compound, symmetry, case, functional, remark, result
diamond cubic Si, No. 227, "(Pt_Si–O_i) defect complex, total spin moment of 0 μB in the 0 charge state and 1 μB in the -1 charge state", HSE06, "such barriers missed their lab check, and real ones can be far lower", "classical activation energy for electron capture at charge 0, from the CC diagram 0.02 eV; non-radiative electron-capture barrier by Marcus theory, starting from charge state 0 0.02 eV; Marcus activation energy for hole capture by the defect in charge state -1 1.38 eV"
4H-SiC, -, "(C_Si–F_C) defect complex, hexagonal Si site plus cubic (k) C site, M(q = 0) = 1 μ_B, M(q = -1) = 0 μ_B", HSE06, "from an extrapolated curve; such barriers missed their lab check, and real ones can be far lower", "height of the crossing point above the initial-state minimum in the configuration coordinate diagram, hole capture at q = -1 1.36 eV"
monoclinic HfO2, P21/c, "In on Hf's site next to interstitial H, net spin 1 μB at charge -1 and 0 μB at charge -2, in a metastable form at charge -1", DD-r²SCAN, "one charge is never the lowest (negative U); the pair isn't bound at some charges; such barriers missed their lab check, and real ones can be far lower", "classical activation energy for electron capture at charge -1, from the CC diagram 0.12 eV; non-radiative electron-capture barrier by Marcus theory, starting from charge state -1 0.17 eV"